ScInN₂ [No. 123] | PBEsol | lowest optical phonon at the zone centre (negative if imaginary) 150.3 cm⁻¹
trigonal Te [No. 152], +1% biaxial strain in the (0001) plane, other dimensions held | PBEsol | lowest optical phonon at the zone centre (negative if imaginary) 81.84 cm⁻¹
HfTiO₄ [No. 14], +2% uniaxial strain along [100], other dimensions held | PET-MAD-S 1.6 (machine-learned potential) | lowest optical phonon at the zone centre (negative if imaginary) -173.6 cm⁻¹
spinel Li₂MoO₄ | PET-OMAD-S (machine-learned potential) | lowest optical phonon at the zone centre (negative if imaginary) 178.3 cm⁻¹
GdAg₃B [No. 221] | MACE-MPA-0 (machine-learned potential) | lowest optical phonon at the zone centre (negative if imaginary) -63.57 cm⁻¹
CaCo₂Se₄ [No. 227] | PET-OMAD-S (machine-learned potential) | lowest optical phonon at the zone centre (negative if imaginary) 69.76 cm⁻¹
Ca₂TiSnO₆ [No. 25] | MACE-MPA-0 (machine-learned potential) | lowest optical phonon at the zone centre (negative if imaginary) 54.97 cm⁻¹
Hf2Au [I4/mmm] | optB88-vdW | lowest optical phonon at the zone centre (negative if imaginary) 76.69 cm⁻¹
La2CoSnO6 [Fm-3m] | MACE-MPA-0 (machine-learned potential) | lowest optical phonon at the zone centre (negative if imaginary) -261.6 cm⁻¹
LiNiAl₂ [No. 225] | LDA | lowest optical phonon at the zone centre (negative if imaginary) 231.2 cm⁻¹
HgZn₃S₃Se [No. 156] | r2SCAN | lowest optical phonon at the zone centre (negative if imaginary) 23.68 cm⁻¹
MnSe [P63/mmc], +1% uniaxial strain along [0001] | PBE | lowest optical phonon at the zone centre (negative if imaginary) 83.28 cm⁻¹